[PBEsol] TiBi2FeO6 [R3]: isotropic aggregate VS = 1.840 km s⁻¹, θD from the mean sound velocity = 267.6 K
[PBEsol] orthorhombic AlGa3N4 [Pmm2]: isotropic aggregate VS = 4.477 km s⁻¹, θD from the mean sound velocity = 663.5 K